Calculated properties

At the r2SCAN+U level, tetragonal strontium iron oxide Sr3Fe2O7 (I4/mmm) shows a mass density of 5.41 g cm⁻³ and a density of states at the Fermi energy of 0.092 per eV per atom. According to r2SCAN+rVV10, BaCuN (C2/c) has a mass density of 5.86 g cm⁻³, an energy relative to the most stable decomposition products of -27 meV/atom, a cohesion energy of 4.24 eV per atom and a density of states at the Fermi energy of 0.03 per eV per atom.